| Crystal | Symmetry | Case | Method | Remark | E_f [eV] |
|---|---|---|---|---|---|
| AgGa6 | P4/mmm | neutral Ga vacancy (V_{Ga}) (12-fold site), Ga-rich case, periodic cell with 28 atoms | PBEsol | - | 0.3 |
| GaSc3Zn2 | P4/mmm | neutral H interstitial (H_{i}), 24-atom simulation cell, with respect to the elemental phases | WC | doubtful: it includes the strain energy of another functional's geometry | -0.5 |
| Ag3In7Sn2 | P3m1 | neutral antisite In on the Sn sublattice (In_{Sn}) (next to 3 Ag, 3 In and 6 Sn), 36-atom simulation cell, with respect to the elemental phases | LDA | doubtful: it includes the strain energy of another functional's geometry | -0.1 |
| CaLaRuY2 | P4/mmm | neutral antisite Ca on the La sublattice (Ca_{La}), 30-atom simulation cell, with respect to the elemental phases | HSE06 | doubtful: it includes the strain energy of another functional's geometry | 0.3 |
| Ta5WMo6 | Immm | neutral W-on-Ta antisite (site 3 of 3), 24-atom cell, from the pure elements | HSE06 | doubtful: it includes the strain energy of another functional's geometry | 0.2 |
| AlCuPtTi | F-43m | neutral antisite Al on the Pt sublattice (Al_{Pt}), 32-atom simulation cell, with respect to the elemental phases | r²SCAN+SOC | doubtful: it includes the strain energy of another functional's geometry | 2.4 |
| In3Ga2N5 | Imm2 | neutral In vacancy (site 2 of 2), 30-atom cell, from the pure elements | LDA | doubtful: it includes the strain energy of another functional's geometry | 6.5 |
| Pb4S5Sn | C2/m | neutral Pb vacancy (V_{Pb}) (site 1 of 2), 30-atom simulation cell, with respect to the elemental phases | SevenNet-0 (machine-learned potential) | doubtful: it includes the strain energy of another functional's geometry | 1.3 |
| ordered Hf0.2Ti0.8C | C2/m | neutral Ti vacancy (V_{Ti}) (site 2 of 2), 30-atom simulation cell, with respect to the elemental phases | r²SCAN+SOC | doubtful: it includes the strain energy of another functional's geometry | 9.3 |
| Sr3Mg4Y | P4/mmm | neutral Y vacancy, 32-atom cell, from the pure elements | SCAN+rVV10 | doubtful: it includes the strain energy of another functional's geometry | 1.6 |
| Co3Ga3Ge | R-3m | neutral antisite Ga on the Co sublattice (Ga_{Co}), 28-atom simulation cell, with respect to the elemental phases | HSE06 | doubtful: it includes the strain energy of another functional's geometry | 1.8 |
| ordered HfTa0.5Nb0.5O4 | Cmm2 | neutral Hf vacancy (V_{Hf}) (site 2 of 2), 24-atom simulation cell, with respect to the elemental phases | MACE-MPA-0 (machine-learned potential) | - | 3.5 |
| MgO7Zn6 | R3m | neutral Zn vacancy (V_{Zn}) (site 5 of 6), 42-atom simulation cell, with respect to the elemental phases | r²SCAN | - | 6.1 |
| ordered SnS1.5Se0.25Te0.25 | R3m | neutral S vacancy (V_{S}) (site 2 of 2), 24-atom simulation cell, with respect to the elemental phases | r²SCAN | - | 1.6 |
| PtCu2Al | C2/m | neutral Cu-on-Pt antisite, 36-atom cell, from the pure elements | PBEsol | - | 1.1 |
| LiMnSb | P4/nmm | neutral H interstitial (H_{i}), 24-atom simulation cell, with respect to the elemental phases | AM05 | doubtful: it includes the strain energy of another functional's geometry | 0.3 |
| Ag2AuIn2Pd2 | C2/m | neutral B interstitial (B_{i}), 28-atom simulation cell, with respect to the elemental phases | r²SCAN | - | 1.5 |
| Ta15Ru | Pm-3m | neutral Ta vacancy (site 4 of 4), 32-atom cell, Ru-rich | HSE06 | doubtful: it includes the strain energy of another functional's geometry | 3.3 |
| ordered YSc0.5Al0.5N2 | I-4 | neutral antisite Sc on the Al sublattice (Sc_{Al}), 40-atom simulation cell, with respect to the elemental phases | PBEsol | - | -1.0 |
| HfPd2Ag | P4/mmm | neutral Ag-on-Hf antisite, 32-atom cell, from the pure elements | HSE06 | doubtful: it includes the strain energy of another functional's geometry | 1.5 |
| Bi2HfO6Sr | R3 | neutral Li interstitial (Li_{i}), 30-atom simulation cell, with respect to the elemental phases | PBEsol | - | 0.2 |
| N5TaW4 | P-6m2 | neutral antisite Ta on the W sublattice (Ta_{W}) (site 2 of 2), 40-atom simulation cell, with respect to the elemental phases | PBEsol | - | -2.1 |
| ordered Cd0.8Zn0.2Te | I-4 | neutral antisite Zn on the Cd sublattice (Zn_{Cd}), 30-atom simulation cell, with respect to the elemental phases | MACE-MPA-0 (machine-learned potential) | - | 0.1 |
| Mg3Pt2Rh | P-3m1 | neutral Pt vacancy (V_{Pt}) (site 2 of 3), 48-atom simulation cell, with respect to the elemental phases | rev-vdW-DF2 | doubtful: it includes the strain energy of another functional's geometry | 1.6 |
| ordered Sc0.25In0.5Al0.25N | P3m1 | neutral In interstitial (In_{i}), 32-atom simulation cell, with respect to the elemental phases | PBEsol | - | 6.2 |
| CaCs2Se2 | C2/c | neutral Ca vacancy (V_{Ca}), 30-atom simulation cell, with respect to the elemental phases | N12 | doubtful: it includes the strain energy of another functional's geometry | 5.1 |
| ordered PbSe0.375Te0.625 | Pmm2 | neutral Te vacancy (V_{Te}) (site 3 of 3), 32-atom simulation cell, with respect to the elemental phases | PET-MAD-S 1.6 (machine-learned potential) | - | 2.6 |
| O4ScTa | P2/m | neutral antisite Ta on the Sc sublattice (Ta_{Sc}), 24-atom simulation cell, with respect to the elemental phases | LDA | doubtful: it includes the strain energy of another functional's geometry | 4.4 |
| Ag3AuS2 | C2/c | neutral Ag vacancy (V_{Ag}) (12-fold site), 24-atom simulation cell, with respect to the elemental phases | LAK | doubtful: it includes the strain energy of another functional's geometry | 0.5 |
| Pt4Se10Sn | P-3m1 | neutral antisite Se on the Pt sublattice (Se_{Pt}) (site 2 of 2), 45-atom simulation cell, with respect to the elemental phases | MACE-MPA-0 (machine-learned potential) | doubtful: it includes the strain energy of another functional's geometry | 1.9 |
| BrMo3S3 | R-3 | neutral antisite Mo on the Br sublattice (Mo_{Br}), 28-atom simulation cell, with respect to the elemental phases | PET-OMat-S (machine-learned potential) | - | 5.1 |
| FeB-type HfSi | - | neutral Hf vacancy (V_{Hf}), Si-rich case, periodic cell with 32 atoms | PET-MAD-S 1.6 (machine-learned potential) | - | 1.7 |